Within HSE06, Li3PaU2Se6 [C2/m] is found to have a calculated electronic band gap of 0.00 eV.